Calculated properties

- AsCaPt (Pmc2$_{1}$), (110) slab, 11.7 Å thick: hybrid DFT (HSE06) E$_{vac}$ − E$_{VBM}$ 4.06 eV
- Al$_{2}$C$_{3}$Ti$_{5}$ (R$\bar{3}$m), Na at the Ti position (site 3 of 3), 1 of 20 replaced: hybrid DFT (HSE06) density of states within about 0.4 eV of the Fermi energy 0.298 states/eV per atom
- Ga7P2As2Sb3 (Cm), Se substituting for Sb (site 1 of 3), 1 in 9: hybrid DFT (HSE06) theoretical energy separation between the highest filled and lowest empty states 0.000 eV
- CsKTe (P4/nmm): DFT (r2SCAN) c$_{44}$ 4.81 GPa, VRH Poisson's ratio 0.311, polycrystalline longitudinal elastic wave velocity v$_{l}$ 2.429 km s⁻¹, isotropic aggregate V$_{S}$ 1.272 km s⁻¹, θ$_{D}$ from elastic constants 116.7 K
- BNU (Cmcm), (100) slab, 3.5 Å thick: r2SCAN+SOC (remark: doubtful: it includes the strain energy of another functional's geometry) surface energy γ 2.53 J m⁻²
- AsRhS (Pca2$_{1}$), (010) slab, 17.3 Å thick: hybrid DFT (HSE06) surface energy γ 1.60 J m⁻²
- AlAsO$_{4}$ (Cmmm): vdW-DF-cx harmonic mean of the directional hole effective masses 1.241 m_0
- AlMg$_{2}$Zn$_{2}$ (P4/mbm), (100) slab, 13.2 Å thick: DFT (PBEsol) E$_{vac}$ − E$_{F}$ 3.83 eV
- AuPd$_{2}$Zr (I4/mmm): hybrid DFT (HSE06) theoretical VBM–CBM gap 0.00 eV
- STi (P6$_{3}$/mmc), Bi at the Ti position, 1 of 18 replaced: SevenNet-l3i5 (machine-learned potential) substitution energy E$_{sub}$ 5.25 eV
- Te$_{2}$Zr (C2/m), (010) slab, 5.8 Å thick: vdW-DF3-opt1 (remark: doubtful: it includes the strain energy of another functional's geometry) surface energy γ 1.08 J m⁻²
- Ga$_{2}$O$_{8}$SbTa (Cmmm), neutral Ga-site vacancy, supercell size: 24 atoms: hybrid DFT (HSE06) (remark: doubtful) theoretical largest eigenvalue gap in the neighborhood of the Fermi level 1.853 eV
- MoTa$_{5}$W$_{6}$ (Immm), (001) slab, 13.5 Å thick: DFT (r2SCAN) surface energy γ 3.14 J m⁻²
- NbCoAs (Pnma), (010) surface, 7.4 Å film: DFT (r2SCAN) theoretical VBM–CBM gap 0.00 eV
- LiBaSr3B3N6 (R-3m): PET-OMAD-S (machine-learned potential) bulk elastic modulus 74 GPa
- N$_{2}$TaW (Cmc2$_{1}$), (110) slab, 4.1 Å thick: r2SCAN+SOC (remark: doubtful: it includes the strain energy of another functional's geometry) surface energy γ 2.62 J m⁻²
- PbSnSSe (R3m), (11-20) surface, 8.4 Å film: DFT (LDA) (remark: doubtful: the cells may differ in a second way, such as a distortion that only some of them made, so their differences needn't come from the stated change) EA 3.61 eV
- Ge$_{3}$La$_{2}$SnZn$_{4}$ (P$\bar{4}$m2), neutral Zn-site vacancy (site 3 of 3), supercell size: 30 atoms: HSE12s density of states within about 0.4 eV of the Fermi energy 0.226 states/eV per atom
- In$_{2}$Mg$_{6}$N (Fm$\bar{3}$m): PET-MAD-S 1.6 (machine-learned potential) polycrystalline longitudinal elastic wave velocity v$_{l}$ 4.787 km s⁻¹, isotropic aggregate V$_{S}$ 2.764 km s⁻¹, θ$_{D}$ from elastic constants 342.4 K
- BaSrAg2Te2F2 (P4mm), Y substituting for Sr, 1 in 4: optB88-vdW substitution energy E$_{sub}$ 1.68 eV
- NbPd$_{8}$Ti$_{2}$ (C2/m), (001) slab, 12.0 Å thick: optB88-vdW (remark: doubtful: it includes the strain energy of another functional's geometry) surface energy γ 2.02 J m⁻²
- Ca5Zn2Al (Fmmm), Sn substituting for Zn, 1 in 8: DFT (PBEsol) density of states within about 0.4 eV of the Fermi energy 0.867 states/eV per atom
- BaMgSnAs2 (Cc), Ca substituting for Ba, 1 in 6: MS0 density of states within about 0.4 eV of the Fermi energy 0.139 states/eV per atom
- Pt$_{5}$S$_{3}$Se$_{5}$Te$_{2}$ (P3m1), As at the S position (site 3 of 3), 1 of 9 replaced: rVV10 density of states within about 0.4 eV of the Fermi energy 0.303 states/eV per atom